O-deficient site (V_O) with added N close to the a-Al2O3/a-In3GaZn2O8 interface, 6.7 Å into the amorphous In3GaZn2O8 from interface 2 by TASK (remark: one site in one model; the glass itself may hold the carrier; includes a wider rearrangement of the stack; an unsure charge correction; the same calculation in HSE06 missed its lab check) -> ε(+4/+2) − E_VBM, a-In3GaZn2O8 0.74 eV